[DFT (PBEsol)] ScZrZnCd (I4/mmm), on the lattice of YZrZnCd: lowest optical phonon frequency at Γ (imaginary shown as negative) = 70.06 cm-1
[rVV10] Zr2SSe2Te (P3m1): N(E) within ~0.2 eV of EF = 0.245 states/eV per atom, Hill-averaged shear modulus GH = 20.35 GPa, VRH-averaged elastic modulus E = 50.90 GPa, second-order elastic constant C11 = 95.10 GPa, second-order elastic constant C12 = 22.32 GPa, second-order elastic constant C13 = 13.07 GPa
[SevenNet-l3i5 (machine-learned potential)] In3As2S (P-3m1): ΔEf = -0.20 eV per atom
[DFT (r2SCAN)] ZnRuGa (Pmmm), on the lattice of MgRuGa: bulk resistivity at room temperature = 12.7 μΩ-cm